DFT results

VTiPb₂O₆ (Pmm2, No. 25) | r²SCAN+U | computed E_gap: 1.84 eV
Lu₂Cs₃Cl₉ (R3m, No. 160) | r²SCAN+rVV10 | computed E_gap: 5.38 eV
Cu₂Mg₂AsP (P2₁/m, No. 11) | DFT-HSE06 | computed E_gap: 0.31 eV
NdBr₂F (P6₃/mmc, No. 194) | GW (G0W0@r²SCAN) (remark: 4f levels left out) | computed E_gap: 6.36 eV
FeZr₃ (C2/m, No. 12) | DFT-r2SCAN | computed E_gap: 0.00 eV
Ba4PdH2F6 (I4/mmm) | GW (G0W0@HSE06) | computed E_gap: 2.62 eV
NbLuBa₂O₆ (Fm-3m, No. 225) | DFT-r2SCAN | computed E_gap: 3.47 eV
Bi2O3 (Pnma) | DFT-HSE06 | computed E_gap: 2.83 eV; vs measured: Bi2O3 (P21/c): band gap 2.8 eV (approximate)